Computed values

[ωB97M-V/SMD//B3LYP-D4 with no outer waters] aqueous [FeF3(OH)]²⁻, distorted tetrahedral, quintet: WBI_min(Fe–F) = 0.24, max Wiberg BO for Fe–F bonds = 0.25, Wiberg bond index (WBI) between Fe and the hydroxo ligand = 0.32